First-principles data

r2SCAN+rVV10 run on C4H8N10O4 [P21/c] finished: hydrostatic pressure coefficient of the energy gap = -28.8 meV/GPa, calculated band gap volume deformation potential = 0.50 eV, calculated change in the smallest direct energy gap per unit volumetric strain = 0.50 eV, bulk modulus (K) = 17.2 GPa
r2SCAN+rVV10 run on skutterudite EuOs4Sb12 finished: magnetic moment per atom = 0.34 Bohr magnetons per atom; vs observed: saturation moment per atom = 0.353 μB (filled skutterudite, single crystal, printed per Eu)